First-principles data

[DFT (r2SCAN)] Be1 Te4 Zn3 [I-42m, #121]: crystallographic density D_x = 5.51 g/cm³, cohesive energy = 2.70 eV per atom
[r2SCAN+U+rVV10] Mg5V2O10 [P21/m], no spin: crystallographic density D_x = 3.31 g/cm³
[r2SCAN+rVV10] t-HfO2: crystallographic density D_x = 10.61 g/cm³, energy relative to competing phases = 41 meV per atom, cohesive energy = 7.95 eV per atom; vs experimental value: HfO2 (phase not stated): density 10 g/cm³, cohesive energy 7.98 eV per atom (atomization enthalpy at 298 K, from measured heats, thermochemical cycle)
[DFT (r2SCAN)] Ba2CuS3 [Cmc21]: crystallographic density D_x = 4.53 g/cm³, energy relative to competing phases = 79 meV per atom, N(E_F) = 0.49 per eV per atom
[DFT (r2SCAN)] Ir1 Mn2 [Cmcm, #63]: crystallographic density D_x = 12.10 g/cm³, energy relative to competing phases = -9 meV per atom, cohesive energy = 4.94 eV per atom, N(E_F) = 0.45 per eV per atom
[DFT (r2SCAN)] monoclinic In2Ge2O7: crystallographic density D_x = 5.66 g/cm³, energy relative to competing phases = -5 meV per atom, cohesive energy = 4.79 eV per atom
[DFT (r2SCAN)] Co2 Pd1 Ta1 [R-3m, #166]: crystallographic density D_x = 12.79 g/cm³, energy relative to competing phases = 70 meV per atom, cohesive energy = 5.54 eV per atom, N(E_F) = 0.51 per eV per atom
[DFT (r2SCAN)] Ir1 Li5 Zn2 [Pbam, #55]: crystallographic density D_x = 5.13 g/cm³, energy relative to competing phases = 28 meV per atom, cohesive energy = 2.42 eV per atom, N(E_F) = 0.29 per eV per atom
[DFT (r2SCAN)] ScMn6GaGe5 [P-6m2]: crystallographic density D_x = 7.21 g/cm³, energy relative to competing phases = 19 meV per atom, cohesive energy = 3.79 eV per atom, N(E_F) = 0.38 per eV per atom
[DFT (r2SCAN)] Ga1 N1 Y3 [Pm-3m, #221]: crystallographic density D_x = 5.48 g/cm³, energy relative to competing phases = -15 meV per atom, cohesive energy = 5.12 eV per atom, N(E_F) = 0.37 per eV per atom
[DFT (r2SCAN)] Al3 Ba3 N5 [P-1, #2]: crystallographic density D_x = 5.24 g/cm³, energy relative to competing phases = 42 meV per atom, cohesive energy = 4.89 eV per atom
[r2SCAN+rVV10] P2 S6 Sn1 [R3, #146]: crystallographic density D_x = 3.04 g/cm³, energy relative to competing phases = -48 meV per atom, cohesive energy = 3.60 eV per atom
[DFT (r2SCAN)] Ag2 Be1 Se4 Si1 [I-4, #82]: crystallographic density D_x = 5.29 g/cm³, energy relative to competing phases = 17 meV per atom, cohesive energy = 3.52 eV per atom
[DFT (r2SCAN)] Si3 Y4 [I-43d, #220]: crystallographic density D_x = 4.30 g/cm³, energy relative to competing phases = 6 meV per atom, cohesive energy = 5.18 eV per atom, N(E_F) = 0.07 per eV per atom
[DFT (r2SCAN)] Cr2 Rh5 [C2/c, #15]: crystallographic density D_x = 10.83 g/cm³, energy relative to competing phases = 46 meV per atom, cohesive energy = 4.99 eV per atom, N(E_F) = 1.08 per eV per atom
[DFT (r2SCAN)] Al2 B1 Fe6 [Fm-3m, #225]: crystallographic density D_x = 6.28 g/cm³, energy relative to competing phases = 151 meV per atom, cohesive energy = 4.68 eV per atom, N(E_F) = 0.80 per eV per atom
[r2SCAN+rVV10] CsErSe2 [R-3m]: crystallographic density D_x = 6.10 g/cm³, energy relative to competing phases = -93 meV per atom
[r2SCAN+U] F5 Mo1 Tl2 [Pnma, #62]: crystallographic density D_x = 7.05 g/cm³, energy relative to competing phases = -43 meV per atom
[DFT (r2SCAN)] Fe4 Ge4 Ho3 [Immm, #71]: crystallographic density D_x = 8.74 g/cm³, energy relative to competing phases = 38 meV per atom, N(E_F) = 0.53 per eV per atom
[r2SCAN+rVV10] Ru1 Te3 V1 [P2_1/m, #11]: crystallographic density D_x = 7.00 g/cm³, cohesive energy = 4.07 eV per atom, N(E_F) = 0.245 per eV per atom
[DFT (r2SCAN)] Li2BiS3 [P-1]: crystallographic density D_x = 4.05 g/cm³, energy relative to competing phases = 46 meV per atom, cohesive energy = 3.28 eV per atom
[r2SCAN+rVV10] CaIn [I4/mmm]: crystallographic density D_x = 4.63 g/cm³, energy relative to competing phases = -48 meV per atom, cohesive energy = 3.02 eV per atom, N(E_F) = 0.38 per eV per atom
[DFT (r2SCAN)] CaNbF6 [R-3m]: crystallographic density D_x = 2.72 g/cm³, energy relative to competing phases = 28 meV per atom, cohesive energy = 5.33 eV per atom
[HSEsol] Bi2 In2 Te5 [P-3m1, #164]: crystallographic density D_x = 7.54 g/cm³, energy relative to competing phases = 88 meV per atom
[DFT (r2SCAN)] Fe1 Mo5 Ta6 [Immm, #71]: crystallographic density D_x = 13.77 g/cm³, energy relative to competing phases = 25 meV per atom, cohesive energy = 6.87 eV per atom, N(E_F) = 0.56 per eV per atom
[DFT (r2SCAN)] Ba4 Br1 H1 N2 [R-3m, #166]: crystallographic density D_x = 5.13 g/cm³, energy relative to competing phases = 9 meV per atom, cohesive energy = 3.73 eV per atom
[r2SCAN+rVV10] Be1 Cd1 S2 [I-42d, #122]: crystallographic density D_x = 4.09 g/cm³, energy relative to competing phases = 29 meV per atom, cohesive energy = 3.82 eV per atom
[r2SCAN+U] monoclinic V2O3: crystallographic density D_x = 4.91 g/cm³; vs experimental value: V2O3 (corundum, R-3c): density 4.87 g/cm³ (given as specific gravity)
[DFT (r2SCAN)] Al1 C1 Ta3 [Pm-3m, #221]: crystallographic density D_x = 12.42 g/cm³, energy relative to competing phases = 409 meV per atom, cohesive energy = 7.16 eV per atom, N(E_F) = 1.06 per eV per atom
[DFT (r2SCAN)] Ge4 Ni7 [Imm2, #44]: crystallographic density D_x = 8.80 g/cm³, energy relative to competing phases = 26 meV per atom, cohesive energy = 4.61 eV per atom, N(E_F) = 0.52 per eV per atom
[DFT (r2SCAN)] Fe17 N3 Sm2 [R-3m, #166]: crystallographic density D_x = 7.71 g/cm³, energy relative to competing phases = 98 meV per atom, N(E_F) = 0.39 per eV per atom; vs experimental value: density 7.68 g/cm³ (rhombohedral, Th2Zn17 type)
[DFT (r2SCAN)] C2 Ga1 Nb4 [P6_3/mmc, #194]: crystallographic density D_x = 7.73 g/cm³, energy relative to competing phases = 13 meV per atom, cohesive energy = 6.87 eV per atom, N(E_F) = 0.30 per eV per atom